Computed values

| compound | system | functional | remark | result |
|---|---|---|---|---|
| bare Mo(110) | reaction MoCl5 → MoCl4* + Cl* at a full inhibitor layer of pyrrole (bound by pyrrole → C4H4N* + ½ H2; 4.6 per nm²), less one molecule per cell,, 1.54 nm² cell | r2SCAN+rVV10 | not checked against measurements; other bonds change too; the inhibitors move aside, over an unknown barrier | adsorbed-product state energy with respect to the isolated reactants -3.57 eV |
| gaseous ZnEt2(PMe3) | name: diethyl(trimethylphosphine)zinc | binary-encounter-Bethe (BEB) theory on Hartree-Fock orbitals with an ωB97M-V threshold | not checked against measurements | total ionisation cross section σ_ion for 50 eV electrons 25.1 Å²; total ionisation cross section σ_ion for 70 eV electrons 26.5 Å²; total ionisation cross section σ_ion for 100 eV electrons 25.7 Å²; total ionisation cross section σ_ion for 200 eV electrons 20.5 Å²; total ionisation cross section σ_ion for 500 eV electrons 12.2 Å²; total ionisation cross section σ_ion for 1000 eV electrons 7.52 Å² |
| melt-quenched amorphous InGaZnO4 (quench rate 270 K/ps) | Ga atom (bonded to 4 O; 2.60 Å from the defect) at interstitial H (charge +1; as a hydroxyl; nearest metals Zn at 2.4 Å, In at 2.6 Å, Ga at 2.6 Å, In at 2.8 Å and In at 2.9 Å) | HSE06 on r2SCAN geometries | such values missed their lab check; a learned potential made the glass | NQCC C_Q for Ga-71 18.1 MHz |
| O-vacancy defect near the interface of an amorphous SiO2 film on amorphous InGaZnO4 (model #2) | at a depth of 3.4 Å in amorphous InGaZnO4 from interface 2, with 1 Ga, 1 In and 1 Zn nearest neighbors | r²SCAN | one site in one model; shallow levels aren't counted; includes a wider rearrangement of the stack; a lower structure may be missing | most stable defect charge state with the Fermi energy at the amorphous InGaZnO4 valence-band edge 2 e; most stable charge state when EF lies at the CBM of a-InGaZnO4 0.00 e |
| B-doped Σ7 (321)[-111] symmetric tilt grain boundary of bcc W | interstitial, 1.06 solute atoms/nm² | LAK + Landauer transport | the same calculation in r2SCAN missed its lab check on pure metals' clean boundaries; may not be converged | RA_doped − RA_clean -0.010 fΩ m²; RA 1.36 fΩ m²; average probability of electron reflection 49.8 %; ballistic Landauer conductance per unit area 0.3646 ×10¹⁵ S/m² |
| pair of neutral Zn and Hg atoms in vacuum | lowest state identified, atoms colliding head-on, vs. initial relative kinetic energy | scalar-relativistic r2SCAN | not checked against measurements | minimum internuclear distance at a collision energy of 1000 eV 0.671 angstrom; minimum internuclear distance at a collision energy of 3000 eV 0.4951 angstrom |
| a-Si3N4 with 4.3 NH2/nm² and 4.3 NH/nm² | reaction N-H* + MoCl5 → N-MoCl4* + HCl at a full inhibitor layer of dichlorodimethylsilane (bound by SiMe2Cl2 + H* → SiC2H6Cl* + HCl; 2.6 per nm²), less one molecule per cell,, surface cell area 1.16 nm², p = 10 Pa | transition-state theory on optB88-vdW//r2SCAN+rVV10 | not checked against measurements; its edge-sharing tetrahedra may be unusually reactive; one patch of a glass that a learned potential made; the slab has a lower form; with estimated vibrations | activation energy of the reaction from the adsorbed state, from the local Arrhenius slope at 400 °C 1.15 eV; log k (base 10, k in s⁻¹) for the surface reaction from the adsorbed state at 400 °C 4.6; log10(k_−1/s⁻¹) for the reverse step at 400 °C 5.1; log10 of the reaction probability per surface collision at 400 °C -4.8 |
| aqueous cleavage of the Si-O bond of Si(OH)2-O in the ring Si(OH)2O(SiH2O)2 (a cluster model of strained SiO2) by water | 3 additional explicit water molecules, pure water, associative mechanism | ωB97M-V/SMD//B3LYP-D4 | this method missed its lab check | E_elec(RC) rel. to isolated reactants -41.0 kJ mol⁻¹; TS1 electronic energy relative to the free reactants (Si-O bond forms) -8.5 kJ mol⁻¹; electronic energy of adduct IM1 with respect to the separated reactants -10.9 kJ mol⁻¹; electronic energy of TS2 (2 H transfers) relative to the separated reactants 26.3 kJ mol⁻¹; electronic energy of the second intermediate (adduct) relative to the isolated reactants 21.2 kJ mol⁻¹; electronic energy at the third saddle point (breaking Si···O bond, transfer of H) with the separated reactants taken as zero 29.8 kJ mol⁻¹ |
| a-In-Ga-O (cation ratio In:Ga = 2:1) | In atom (neighbours O at 2.03, 2.07, 2.16, 2.19 and 2.21 Å; nearest metal Ga at 2.96 Å; 2.46 Å from the defect) at an O vacancy (charge +1; the missing O was bonded to 4 In; nearest metals In at 2.1 Å, In at 2.2 Å, In at 2.4 Å, In at 2.5 Å and Ga at 3.4 Å) | r²SCAN | not checked against measurements; a learned potential made the glass; it may ionize in a larger cell; this method's Ga and In couplings were 30 to 70% too small in two measured radicals; the isotropic part lacks core polarization; this form is never the stable one in HSE06 | isotropic hyperfine constant A_iso of ¹¹⁵In 229 MHz; smallest-magnitude eigenvalue of the In-115 hyperfine matrix 224 MHz; principal ¹¹⁵In hyperfine coupling constant of intermediate magnitude 225 MHz; largest-magnitude principal value of the ¹¹⁵In hyperfine tensor 238 MHz |
| Si2Cl6/RuAl(110) adsorption system with a bare substrate | adsorbed without dissociation, 1.00/nm² | rev-vdW-DF2 | the same calculation in r2SCAN+rVV10 missed its lab check; at best metastable, as a reacted form is lower in r2SCAN+rVV10 | adsorption energy, negative when adsorption is favourable -1.30 eV |
| bare AlN (10-10) substrate | surface Al atom (bonded to 3 N, and to Cl of the adsorbate; level with the adsorbate-free surface's top heavy atom) beside intact adsorbed AlMe2Cl, coverage 1.08 × 10¹⁴ cm⁻² | PBEsol ΔSCF on r2SCAN+rVV10 geometries | its lab check passed, but had no case like this; at best metastable, as a reacted form is lower | EB(Al 2p3/2) − EB(substrate Al 2p3/2) 0.58 eV |
| Σ61 (954)[-111] symmetric tilt grain boundary in fcc Rh | - | r²SCAN | - | minimum Rh–Rh separation 2.49 angstrom |
| nickel (110) surface, bare before adsorption, with 5.9 × 10¹⁴ H atoms/cm² adsorbed | reaction 1/2 H2(g) → H(surface), simulation cell with a 0.68 nm² cross-section parallel to the surface | RPBE//r2SCAN+rVV10 | r2SCAN+rVV10 missed its lab check; its electronic state is in doubt | average ΔE of reaction over the coverage range from zero to the present coverage -0.26 eV; mean reaction energy between 2.9 nm⁻² and this coverage -0.31 eV |
| vapor-phase conversion of Ru(CH2CHCHCH2)(CO)2 into Ru(CH2CHCHCH2)(SiH3)2(CO)2 via Si2H6 oxidative addition | - | ωB97X-D3(BJ) | - | activation entropy at 298 K and 1 bar relative to the separated reactants on the singlet surface -179.7 J/(mol K); zero-point energy correction to the activation enthalpy from separated reactants (singlet pathway) 6.0 kJ mol⁻¹ |
| C2H2 on fluorinated alpha-Al2O3(0001) with 15.3 bridge-bonded F per nm² | adsorbed without dissociation, 0.73/nm² | ωB97M-V//r2SCAN+rVV10 | not checked against measurements | adsorption energy, negative when adsorption is favourable -0.16 eV |
| interstitial O at the Σ9 (221)[1-10] symmetric tilt grain boundary in fluorite CoSi2 | number of solute atoms per unit GB area = 0.79 nm⁻² | RPBE | not checked against measurements | segregation energy from the same sort of site in bulk CoSi2 (negative if bound) at the most stable site -1.25 eV |